Computed values

[PBEsol] trigonal W2TiSiC4 [P3m1, No. 156], N dopant on a C site (NC) (next to 4 W), on 1 of 16 sublattice sites: energy of substitution = -1.4 eV
[PBEsol+DMFT] rhombohedral CoCu [R-3m, No. 166], Au dopant on a Cu site (AuCu) (next to 3 Co and 9 Cu), Au doping level: 25%: max. long-lived d moment (PM state) = 1.119 Bohr magnetons, largest instantaneous d-shell magnetic moment = 1.711 Bohr magnetons
[r²SCAN] wolframite-type InVO4 [P2/c, No. 13], Fe dopant on a vanadium site (Fe_{V}), on 1 of 4 sublattice sites: net spin magnetic moment per cell = 3 Bohr magnetons, highest spin magnetic moment among all atomic sites = 2.307 Bohr magnetons
[PBEsol] Cu7Zn2Ga2 [Imm2], (010) surface, 5.4 Å film: surface energy = 1.4 J m-2